Simulation summary

[ωB97M-V//ωB97X-D3(BJ)] gas-phase dissociative electron attachment e⁻ + GeMe2(OH)2 → GeMe(OH)2⁻ + CH3 (remark: not checked against measurements): thermochemical threshold energy at 0 K = 1.53 eV
[r2SCAN+rVV10//rev-vdW-DF2] the reaction AlH(acac)* → Al(acac)* + H* on Al/Co-terminated CoAl(110), acac: acetylacetonate (remark: this method puts whole depositions too far uphill; the slab's lower magnetic state isn't used): reaction energy (each species adsorbed separately) = -0.04 eV
[PBEsol ΔSCF on r2SCAN+rVV10 geometries] a-HfO2 (6.7 OH/nm²), C atom (bonded to 3 H and C; one of 3 alike) of intact adsorbed NEt3, coverage 0.84 per nm² (remark: not checked against measurements; one small patch, and a learned potential made the glass): core-level C 1s binding-energy shift (relative to C bonded to 3 H and C in gaseous NEt3) = -0.82 eV
[rev-vdW-DF2 on r2SCAN+rVV10 geometries] FSG (SiOF) with 7 at.% F (modeled as Si36F8O68), one HF molecule (remark: not checked against measurements; the glass is a bond-switching model): solution energy at the lowest site (from the free gas, negative if bound, median over 5 cells) = -0.37 eV
[LDA] cation-deficient wurtzite AlN with 2.08% of cation sites vacant to compensate Si on 6.25% of cation sites, (0001) film at -3% biaxial strain, one quasi-random Al44Si3N48 cell (remark: not checked against measurements): longitudinal sound speed along c at open circuit = 11.56 km/s
[r2SCAN] diamond cubic Si (Fd-3m, cubic), Rh at an interstitial site (Rh(i)), net spin 2 μB at charge +1 and 1 μB at charge 0: mass-weighted displacement ΔQ between the charge states (+1/0) = 1.07 amu^½ Å, largest displacement of an atom between the charge states (+1/0) = 0.08 Å
[r2SCAN-D4//PBE0-D3(BJ)] gas-phase reaction SiH2(NEt2)2 + HF → SiHF(NEt2)2 + H2: reaction enthalpy at 298 K = -156.4 kJ/mol
[r2SCAN+rVV10] wurtzite-structured ZnO(10-10) with no adsorbates, reaction MoO2Cl* → MoO2* + Cl* (further dissociation; following MoO2Cl2 → MoO2Cl* + Cl*; the grafted Mo is bonded to two O of the surface), 1.34 nm² cell: Bader charge of the reacting O atom at the transition state = -1.28 e, Bader charge of the reacting Zn atom at the transition state = 1.27 e, Bader charge of the reacting Mo atom at the transition state = 2.66 e, Bader charge of the reacting Cl atom at the transition state = -0.65 e
[PBEsol ΔSCF on r2SCAN+rVV10 geometries] bare MgO(100) surface, N atom (bonded to 2 C and Zr) of intact adsorbed Zr(NEtMe)4, coverage 0.71 per nm² (remark: its lab check passed, but had no case like this): core-level N 1s binding energy (from the vacuum level of the adsorbate-free surface, calibrated to one measured line) = 401.93 eV
[rev-vdW-DF2] low-cristobalite SiO2(101) (single-silanol coverage: 4.9 nm⁻²), band of the bend of OH bonded to Si (the highest in wavenumber of 3 such; one mode per cell) at the reacting site after the step Mo(CO)6 → Mo(CO)5* + CO, 1.6 nm² cell (remark: such values missed their lab check in r2SCAN+rVV10; the product may have lower forms): harmonic wavenumber = 941 cm-1
[r2SCAN] interstitial hydrogen in amorphous indium gallium zinc oxide (In:Ga:Zn = 1:1:2), charge +1, as a hydroxyl whose O is bonded to Ga at 2.07 Å, In at 2.12 Å, with the next O 2.0 Å from H (remark: a learned potential made the glass; this method's wavenumbers just missed their lab check): harmonic O-H stretch wavenumber = 3482 cm-1, O-H bond length = 0.979 Å, Bader charge of H = 0.59 e
[r2SCAN-D4//ωB97X-D3(BJ)] gas-phase ion-pair formation e⁻ + ZnMeCl → ZnCl⁻ + CH3⁺ + e⁻ (remark: not checked against measurements): thermochemical threshold energy at 0 K = 11.11 eV